Simulation summary

| Crystal | Space group | Case | Method | Remark | Result |
|---|---|---|---|---|---|
| Zr0.625Mn0.375O2 | P21/c | random alloy | r2SCAN | - | mean sizes of spin moments in atomic spheres (Mn) 2.47 μB |
| Ca3Ge2As4 | P21/c | (010) surface, ending in Ca2As2 over Ge, from the bulk band edges | HSE06 | - | electron affinity 3.33 eV |
| lithium niobite (LiNbO2) | - | (10-11) surface plane, terminated by half a layer of Li over Nb | r2SCAN | - | filled surface states above valence top 0.13 eV; empty surface states below conduction bottom 1.49 eV; tensile surface stress averaged over directions 1.7 N/m |
| (101) GaPPt5 surface | P4/mmm | terminated by Pt over Pt and Pt | r2SCAN | - | work function 4.97 eV |
| zincblende zinc selenide | - | vacancy-mediated aluminum diffusion on the zinc sublattice, q = -1 | CCSD(T) embedded in RPA+ | this method missed its lab check | migration barrier (in all three dimensions) 1.44 eV |
| MgZnTe (75% Mg) | P63mc | randomly mixed alloy | r2SCAN+rVV10 | - | mean nearest neighbour distances (Mg–Te) 2.78 Å; mean nearest neighbour distances (Zn–Te) 2.66 Å |
| D019 Ir3W | - | - | r2SCAN | - | states at Fermi level with spin-orbit coupling 0.50 per eV per atom; cohesive energy with spin-orbit coupling 7.05 eV/atom |
| (100) BaO5Y2Zn surface | Pnma | terminated by 2 O over Y | r2SCAN | - | surface energy 1.20 J/m² |